First-principles data

crystal & symmetry & functional & remark & highest Γ-point phonon frequency [1/cm] \\
\hline
Ag1 Cu1 Ni1 Pd1 & #8 & SevenNet-l3i5 (machine-learned potential) & without LO-TO splitting & 233 \\